First-principles data

compound  symmetry  functional  result
RbLuFeS₃  P2₁/m, No. 11  r2SCAN+rVV10  per-atom electron population of the occupied Rb(4p) states 6.0; occupied Rb 4p band center relative to the valence band maximum -11.44 eV; per-atom electron population of the occupied Lu(5d) states 1.9; per-atom electron population of the occupied Lu(4f) states 14; occupied Lu 4f band center relative to the valence band maximum -4.82 eV; per-atom electron population of the occupied Fe(3d) states 6.4
ZrNiRhIn  F4̄3m, No. 216  r²SCAN  per-atom electron population of the occupied Zr(4d) states 3.0; DOS-weighted average of E − EF over occupied Zr 4d states -2.76 eV; per-atom electron population of the occupied Ni(3d) states 8.8; DOS-weighted average of E − EF over occupied Ni 3d states -2.12 eV; per-atom electron population of the occupied Rh(4d) states 8.4; DOS-weighted average of E − EF over occupied Rh 4d states -2.78 eV
matlockite-type BiOBr  -  r2SCAN+rVV10  per-atom electron population of the occupied Br(4p) states 5.4; occupied Br 4p band center relative to the valence band maximum -1.28 eV
BaAu₃Si  R3m, No. 160  r²SCAN  per-atom electron population of the occupied Ba(5p) states 6.0; DOS-weighted average of E − EF over occupied Ba 5p states -14.14 eV; per-atom electron population of the occupied Au(5d) states 9.7; DOS-weighted average of E − EF over occupied Au 5d states -5.14 eV; per-atom electron population of the occupied Si(3p) states 3.4; DOS-weighted average of E − EF over occupied Si 3p states -4.16 eV
TlCoF5  C2/c  r2SCAN+U  per-atom electron population of the occupied Tl(6s) states 0.6; occupied Tl 6s band center relative to the valence band maximum -6.64 eV; per-atom electron population of the occupied Tl(6p) states 0.5; occupied Tl 6p band center relative to the valence band maximum -4.55 eV; per-atom electron population of the occupied Co(3d) states 7.1; occupied Co 3d band center relative to the valence band maximum -2.09 eV
Cr₂Rh₅Ge  Pbam, No. 55  r²SCAN  per-atom electron population of the occupied Ge(4p) states 2.8; DOS-weighted average of E − EF over occupied Ge 4p states -4.48 eV
Ba₂Pd₄In₃Ga  P4̄m2, No. 115  r²SCAN  per-atom electron population of the occupied In(5p) states 2.1; DOS-weighted average of E − EF over occupied In 5p states -2.36 eV; per-atom electron population of the occupied Ga(4s) states 1.4; DOS-weighted average of E − EF over occupied Ga 4s states -5.95 eV; per-atom electron population of the occupied Ga(4p) states 2.1; DOS-weighted average of E − EF over occupied Ga 4p states -2.44 eV
Ca₃TiNb₃N₈  R3̄m, No. 166  r²SCAN  per-atom electron population of the occupied Ti(3d) states 2.2; DOS-weighted average of E − EF over occupied Ti 3d states -4.01 eV; per-atom electron population of the occupied Nb(4d) states 2.9; DOS-weighted average of E − EF over occupied Nb 4d states -4.69 eV; per-atom electron population of the occupied N(2p) states 4.3; DOS-weighted average of E − EF over occupied N 2p states -3.82 eV
Pt₆CuSn  P4/mmm, No. 123  r²SCAN  per-atom electron population of the occupied Sn(5p) states 2.5; DOS-weighted average of E − EF over occupied Sn 5p states -5.26 eV
Ac2HgO4  C2/m  r²SCAN  per-atom electron population of the occupied O(2p) states 4.8; occupied O 2p band center relative to the valence band maximum -1.41 eV
C₁₈H₂₀CuN₆O₁₄  P1̄, No. 2  r2SCAN+rVV10  per-atom electron population of the occupied Cu(3d) states 9.2; occupied Cu 3d band center relative to the valence band maximum -2.00 eV; per-atom electron population of the occupied C(2p) states 2.6; occupied C 2p band center relative to the valence band maximum -5.55 eV; per-atom electron population of the occupied O(2p) states 4.5; occupied O 2p band center relative to the valence band maximum -3.96 eV
Ba3GaSb2O9  P-3m1  r²SCAN  per-atom electron population of the occupied Sb(5s) states 0.9; DOS-weighted average of E − EF over occupied Sb 5s states -9.30 eV; per-atom electron population of the occupied Sb(5p) states 1.1; DOS-weighted average of E − EF over occupied Sb 5p states -7.17 eV; per-atom electron population of the occupied O(2p) states 5.1; DOS-weighted average of E − EF over occupied O 2p states -4.65 eV
BaMnN₂  Cmce, No. 64  r²SCAN  per-atom electron population of the occupied Ba(5p) states 5.9; DOS-weighted average of E − EF over occupied Ba 5p states -13.67 eV; per-atom electron population of the occupied Mn(3d) states 5.2; DOS-weighted average of E − EF over occupied Mn 3d states -3.92 eV; per-atom electron population of the occupied N(2p) states 4.3; DOS-weighted average of E − EF over occupied N 2p states -4.20 eV
MoSeS₃Cl  P1̄, No. 2  r2SCAN+rVV10  per-atom electron population of the occupied Mo(4d) states 5.1; per-atom electron population of the occupied Se(4p) states 3.8; occupied Se 4p band center relative to the valence band maximum -3.14 eV; per-atom electron population of the occupied S(3p) states 4.1; occupied S 3p band center relative to the valence band maximum -3.34 eV; per-atom electron population of the occupied Cl(3p) states 5.5
C11H15FN2O5  C2  r2SCAN+rVV10  per-atom electron population of the occupied N(2p) states 3.3; occupied N 2p band center relative to the valence band maximum -5.78 eV; per-atom electron population of the occupied F(2p) states 5.2; occupied F 2p band center relative to the valence band maximum -6.16 eV
CeUVO6  P-31c  r2SCAN+U  per-atom electron population of the occupied Ce(5d) states 1.0; occupied Ce 5d band center relative to the valence band maximum -5.00 eV; per-atom electron population of the occupied Ce(4f) states 1.2; occupied Ce 4f band center relative to the valence band maximum -0.27 eV; per-atom electron population of the occupied U(6d) states 1.7; occupied U 6d band center relative to the valence band maximum -5.68 eV
Zr₂VB₆  P6/mmm, No. 191  r²SCAN  per-atom electron population of the occupied Zr(4d) states 3.0; DOS-weighted average of E − EF over occupied Zr 4d states -4.01 eV; per-atom electron population of the occupied V(3d) states 3.8; DOS-weighted average of E − EF over occupied V 3d states -2.52 eV; per-atom electron population of the occupied B(2p) states 2.5; DOS-weighted average of E − EF over occupied B 2p states -5.09 eV
Ga₄GeS₇  Pc, No. 7  r²SCAN  per-atom electron population of the occupied S(3p) states 4.5; occupied S 3p band center relative to the valence band maximum -2.47 eV
C₃₀H₄₄N₂O₄  P1̄, No. 2  r2SCAN+rVV10  per-atom electron population of the occupied C(2p) states 2.9; occupied C 2p band center relative to the valence band maximum -5.25 eV; per-atom electron population of the occupied H(1s) states 0.7; occupied H 1s band center relative to the valence band maximum -5.56 eV; per-atom electron population of the occupied O(2p) states 4.4; occupied O 2p band center relative to the valence band maximum -5.10 eV
Ti₆Co₇Ga₁₆  I4/mmm, No. 139  r²SCAN  per-atom electron population of the occupied Ti(3d) states 3.0; DOS-weighted average of E − EF over occupied Ti 3d states -1.61 eV; per-atom electron population of the occupied Co(3d) states 8.0; DOS-weighted average of E − EF over occupied Co 3d states -1.73 eV; per-atom electron population of the occupied Ga(4s) states 1.0; DOS-weighted average of E − EF over occupied Ga 4s states -7.23 eV
C₂₆H₁₄F₄I₂N₆  P1̄, No. 2  r2SCAN+rVV10  per-atom electron population of the occupied C(2p) states 2.7; occupied C 2p band center relative to the valence band maximum -5.16 eV; per-atom electron population of the occupied H(1s) states 0.7; occupied H 1s band center relative to the valence band maximum -6.04 eV; per-atom electron population of the occupied N(2p) states 3.2; occupied N 2p band center relative to the valence band maximum -4.86 eV
Ba₂Hg₃Sn  Cm, No. 8  r²SCAN  per-atom electron population of the occupied Sn(5p) states 4.0; DOS-weighted average of E − EF over occupied Sn 5p states -1.84 eV
BaZnB₂O₅  C2, No. 5  r²SCAN  per-atom electron population of the occupied Ba(5p) states 5.9; occupied Ba 5p band center relative to the valence band maximum -10.55 eV; per-atom electron population of the occupied Zn(3d) states 9.9; occupied Zn 3d band center relative to the valence band maximum -4.32 eV; per-atom electron population of the occupied B(2p) states 1.1; occupied B 2p band center relative to the valence band maximum -4.80 eV
C₁₆H₁₀Br₂F₄N₆O₂  P1̄, No. 2  r2SCAN+rVV10  per-atom electron population of the occupied C(2p) states 2.5; occupied C 2p band center relative to the valence band maximum -5.66 eV; per-atom electron population of the occupied H(1s) states 0.6; occupied H 1s band center relative to the valence band maximum -6.52 eV; per-atom electron population of the occupied O(2p) states 4.7; occupied O 2p band center relative to the valence band maximum -2.73 eV